First-principles data

α-cristobalite SiO2(101) surface with 4.9 single silanol groups per nm², surface O atom (bonded to Si, and to Si of the adsorbate; level with the adsorbate-free surface's top heavy atom) beside the adsorbed product of the step O-H* + SiH2(NEt2)2 → O-SiH2(NEt2)* + HNEt2, surface coverage 0.61 nm⁻² / HSE06 ΔSCF on r2SCAN+rVV10 geometries (remark: its lab check passed, but had no case like this; the product may have lower forms) / oxygen 1s ionisation energy referred to the adsorbate-free surface's vacuum level after calibration against a single measured line 537.90 eV / O 1s binding energy shift relative to the substrate peak -0.05 eV
gas-phase dissociative ionization e⁻ + Ta(NtBu)H → TaH + NtBu⁺ (rearranged) + 2 e⁻ / PBE0-D3(BJ)//ωB97X-D3(BJ) (remark: not checked against measurements; a ground state's spin is unsure; lacks the spin-orbit correction) / thermochemical onset at 0 K 12.15 eV
diamond (carbon), S at a substitutional site, q = +1, 1 unpaired spin, without phonon-carrier scattering / HSE06 (partly with r2SCAN force constants) + T-matrix and Boltzmann transport (remark: the same calculation in r2SCAN missed its lab check on dopants that give free carriers; leaves out scattering by the defect's spin or reorientation; rough, as it's largely extrapolated to long waves; from a small supercell, whose images affect the defect strongly; the force constants are rough) / lattice thermal conductivity at room temperature for a defect concentration of 1 × 10²¹ cm⁻³ 225 W m-1 K-1
peroxide O-O bond arising from self-trapping of holes (net charge +2) in amorphous In-Ga-Zn-O with [In]:[Ga]:[Zn] = 1:1:4, within a few Å of an O site at the valence band maximum, originally coordinated to four Zn atoms at 1.93, 1.98, 2.00 and 2.04 Å / DD-PBE0 (remark: a learned potential made the glass; not checked against measurements, and a related check on crystals missed; one site in one model) / (2+/0) thermodynamic transition level below the conduction band edge 2.18 eV / (2+/0) thermodynamic transition level above the valence band edge 1.14 eV
single Mo atom adsorbed on W(110) / transition-state theory on RPBE with r2SCAN+rVV10's prefactor (remark: the same calculation in r2SCAN+rVV10 missed its lab check on barriers) / rate constant k_hop(25 °C) per path, easiest direction 0.14 s⁻¹ / rate constant k_hop(100 °C) per path, easiest direction 62 s⁻¹ / rate constant k_hop(250 °C) per path, easiest direction 64000 s⁻¹ / rate constant k_hop(400 °C) per path, easiest direction 3e+06 s⁻¹
pristine Cu(111), ordered monolayer of the amine C8H19N (R-NH2 → RNH2*, R = octyl) / BEEF-vdW on rev-vdW-DF2 geometries (remark: not checked against measurements; a small difference, which magnifies errors) / ΔE per added molecule (3.64 → 4.55 molecules/nm², ΔE < 0 favorable) -1.3 eV
gaseous tBuF, name: tert-butyl fluoride / ωB97X-D3(BJ) / Hirshfeld charge on each CH3 group 0.02 e / Hirshfeld atomic charge of the C with no bonds to H 0.07 e / q_Hirshfeld(F) -0.14 e
free pair of neutral calcium and tantalum atoms, pair energy minus the sum of the isolated-atom energies, lowest state found / scalar-relativistic Hartree-Fock (remark: not checked against measurements; lacks spin-orbit coupling, which matters here) / interatomic potential at 1.6 Å 14.70 eV / interatomic potential at 1.8 Å 7.470 eV / interatomic potential at 2 Å 3.972 eV / interatomic potential at 2.2 Å 2.115 eV / interatomic potential at 2.4 Å 1.043 eV
layer-ordered Sc-substituted AlN (layered hexagonal, no buckling allowed, 25 cation% Sc in total, all in alternate basal planes), Al36Sc12N48 supercell, cell shape and volume relaxed to zero stress / r2SCAN+rVV10 (remark: not checked against measurements) / total energy difference with respect to the wurtzite phase 130.5 meV per formula unit
interstitial O at the coherent interface of C54 TiSi2(001) with O-terminated α-quartz SiO2(0001), 1 solute per 0.59 nm², 1:1 surface-cell coincidence, twist 0.1°, SiO2 strain -2.9% and -3.4%, axes set so that a < b < c / r2SCAN (remark: not checked against measurements; an idealized interface, with no sites tried inside the SiO2; the fracture surfaces are metastable; the host has moments that may be an artifact; the conductor would break within itself first; the bare oxygen-rich face may have a lower form) / bulk-to-free-surface segregation energy of an interstitial solute, bulk TiSi2 to TiSi2 fracture surface (negative ⇒ segregation favoured) -3.66 eV
bixbyite In2O3 (space group Ia-3), Al on In's site, on the In site with 6 O neighbours at a mean 2.18 Å, net spin 1 μB at charge +1 and 0 μB at charge 0, in a metastable form at charge +1 / DD-r2SCAN + one-dimensional multiphonon theory with HSE06 coupling (remark: the host also self-traps holes; from an extrapolated curve; such values missed their lab check badly, and real capture can be far faster) / direct multiphonon-emission cross section for valence-band hole capture at room temperature, q = 0 7.3e-15 cm²
bare (0001)-oriented α-Al2O3 substrate, ordered monolayer of the phosphonic acid C6H7O3P (R-PO(OH)2 → RPO3H* + H*, R = phenyl, H* on a surface anion), 5.11 molecules per square nanometre, with 2 in the computational cell / r2SCAN+rVV10 on rev-vdW-DF2 geometries (remark: this kind of calculation missed its lab check; such changes were mostly too negative; protons moved, so the layer isn't quite the equation's product; includes a rearrangement of the surface) / work function shift ΔΦ on coating (vacuum-level step, excluding band bending) -0.48 eV
interstitial C at the coincidence interface of tetragonal WSi2(110) with Ti-terminated TiN(111), one solute atom per 0.71 nm², matched at 4:9 surface cells, rotated by 0.2°, TiN strained by 1.2% and 0.4% / PBEsol (remark: not checked against measurements; an idealized interface, with no sites tried inside the TiN) / energy of the solute at its most stable segregation site minus that at an interstitial site in bulk WSi2 -3.60 eV
symmetric tilt grain boundary (501)[010] of C11b-type WSi2 / PBEsol + Landauer transport (remark: the same calculation in r2SCAN missed its lab check on pure metals' clean boundaries; sensitive to the cell, as the crystal has few channels) / Sharvin-corrected specific resistance 7.34 fΩ m² / average electron reflection coefficient 50.3 % / Landauer conductance per unit cross-sectional area 0.06861 ×10¹⁵ S/m²
β-gallia (space group C2/m), Cu atom occupying a Ga lattice site, Ga_oct site, q = 0, total spin moment 2 μB per defect / r2SCAN / off-centre shift of copper relative to the lattice site 0.05 angstrom
perovskite BaTiO3 with 1 Mg_Ti and 2 Ta_Ti substitutions in 8 formula units, most favorable arrangement found, cell and ions relaxed, space group Cm (No. 8), referred to pseudo-cubic axes a ≤ b ≤ c / PBEsol (remark: not checked against measurements; the cell is polar, so this may be a frozen ferroelectric's response; includes local shifts around the defects) / formal-charge ionic polarization 14.7 μC cm⁻²
amorphous multicomponent oxide with In, Ga and Zn cations in a mole ratio of 2:1:1, O atom (neighbours Ga at 1.80 Å (which has 4 O), Zn at 1.91 Å (4 O), In at 2.19 Å (5 O); 2.47 Å from the defect) at interstitial H (charge -1; as H on metal; nearest metals In at 1.8 Å, Zn at 2.0 Å, In at 2.8 Å, In at 2.9 Å and Ga at 2.9 Å) / HSE06 on r2SCAN geometries (remark: such values missed their lab check; a learned potential made the glass; usually not the lowest form at this charge) / C_Q (e²qQ/h) of ¹⁷O 4.34 MHz / electric field gradient asymmetry parameter 0.35
aqueous-phase ligand exchange between [Zr(OH)4(H2O)2] and NH2OH yielding [Zr(NH2O)(OH)3(H2O)2] + H2O, ligand, in any protonation state: hydroxylamine / DLPNO-CCSD(T)/CBS//B3LYP-D4 plus ωB97M-V/SMD solvation with no outer waters (remark: not checked against measurements, and ωB97M-V/SMD's mean absolute error on binding constants is 8.1 log units) / decimal logarithm of the equilibrium constant K at 25 °C 1.8
germanium-I, Mn in an interstitial position, total magnetic moment 5 μB for q = +2 and 4 μB for q = +1 / HISS (remark: such barriers missed their lab check, and real ones can be far lower) / nonradiative electron capture barrier in the Marcus approximation, charge state +2 before capture 0.32 eV / classical h⁺ capture barrier (CCD curve crossing, q_initial = +1) 0.89 eV / Marcus barrier for hole capture in charge state +1 1.06 eV
the reaction CHCO* → CH* + CO* on Rh(111) / harmonic transition-state theory on rev-vdW-DF2 (remark: this method missed its lab check on barriers) / log10 of the forward rate constant in s⁻¹ at 200 °C 11.0 / log10 of the forward rate constant in s⁻¹ at 300 °C 11.4 / log10 of the forward rate constant in s⁻¹ at 400 °C 11.7 / log10 kb (s⁻¹ per site, unit coverages) at 300 °C 0.7
nitrogen-on-oxygen substitutional defect in InGaZnO4 (amorphous), where the host O had bonds of 1.91 Å to Ga and 2.14, 2.26 and 2.33 Å to In, Fermi level at the bottom of the conduction band, with respect to 1/2 N2 and 1/2 O2 / HISS (remark: a learned potential made the glass; not checked against measurements, and a related check on crystals missed; one site in one model) / formation energy in charge state +1 6.97 eV / formation energy in charge state -1 3.81 eV
wurtzite AlN with 4.17% Zn and 4.17% Zr on the cation sublattice, zero external stress, single Al44Zn2Zr2N48 SQS cell, concerted ferroelectric switching via layered hexagonal geometry / r2SCAN+rVV10 / volume per cation at the transition state 20.10 Å³ / ratio of lattice constants c/a at the transition state 1.297 / theoretical electronic band gap (at the transition state) 3.1 eV
inner-sphere complexation of [GaF(H2O)5]²⁺ with F⁻ in water to give [GaF2(H2O)4]⁺ and H2O / r2SCAN-D4/SMD//B3LYP-D4 with 12 explicit outer waters (remark: the same calculation in ωB97M-V/SMD missed its lab check; the method's mean absolute error on like measurements is 1.9 log units) / log10 of the stability constant at 25 °C 1.6
iridium (Ir) (space group Fm-3m), free-standing (110) slab, 3 nm thick,, 22 ML thick / r2SCAN (remark: this method missed its lab check on elements' work functions) / work function 4.92 eV
gas-phase dissociative ionization e⁻ + tBuCHO → (CH3)3CCO⁺ + H + 2 e⁻, parent molecule: 2,2-dimethylpropanal / ωB97M-V//ωB97X-D3(BJ) / thermochemical onset at 0 K 10.17 eV
the reaction RuCl4* + Zn* → RuCl3* + ZnCl* on Ru(0001) / rev-vdW-DF2 (remark: this method puts whole depositions too far uphill) / ΔE of reaction with adsorbates at infinite separation 0.57 eV
amorphous multicomponent oxide with In, Ga and Zn cations in a mole ratio of 10:1:1, O atom (neighbours In at 2.17 Å (which has 6 O), In at 2.23 Å (5 O), In at 2.23 Å (5 O), In at 2.27 Å (6 O)), quenched structure 4, no defects / LAK ΔSCF on r2SCAN geometries (remark: not checked against measurements; a learned potential made the glass) / O 1s chemical shift in binding energy, referenced to the average of all O sites in the defect-free film -0.48 eV
TiO2:Si (α-PbO2 structure, 3 Si_Ti in the 8-f.u. cell), single SQS, zero stress, space group P1 / r2SCAN+rVV10 (remark: not checked against measurements; the α-PbO2-type cell's phonons weren't tested) / min(a, b, c) 4.409 angstrom / second-largest lattice parameter 4.699 angstrom / longest cell parameter 5.349 angstrom / formula-unit volume 27.69 Å³ / maximum displacement d_max from ideal sites 0.19 angstrom
wurtzite Al0.67Sc0.33N with 8.33% Zn and 8.33% Ti on the cation sublattice, zero external stress, random alloy modelled by one Al24Sc16Ti4Zn4N48 SQS, no domain walls / r2SCAN (remark: not checked against measurements) / elastic constant C11 289 GPa / elastic constant C12 149 GPa / elastic constant C13 132 GPa / elastic constant C33 174 GPa / elastic constant C44 96 GPa
reaction C2* → 2 C* on Si-terminated HfSi(210) (axes b < c < a) / harmonic transition-state theory on RPBE//rev-vdW-DF2 (remark: the surface itself rearranges; the saddle has no imaginary mode on a rigid slab; a lower minimum than the products' lies just after the saddle) / log10 kb (s⁻¹ per site, unit coverages) at 300 °C 12.1
F_O defect in a-In-Ga-Zn-O with a cation ratio of In:Ga:Zn = 1:3:2, average over sites, Fermi energy at the conduction band bottom, with respect to ½F2 and ½O2 / HSE06 (relaxed in HSE06) (remark: a learned potential made the glass; not checked against measurements) / formation energy in charge state +1 -0.15 eV
free pair of neutral oxygen and platinum atoms, lowest-lying state found, central collision (b = 0), energy in the centre-of-mass frame / scalar-relativistic r2SCAN (remark: not checked against measurements; lacks spin-orbit coupling, which matters here) / minimum approach distance at an energy of 1 eV 1.362 angstrom / minimum approach distance at an energy of 3 eV 1.324 angstrom / minimum approach distance at an energy of 10 eV 1.231 angstrom / minimum approach distance at an energy of 30 eV 1.089 angstrom / minimum approach distance at an energy of 100 eV 0.884 angstrom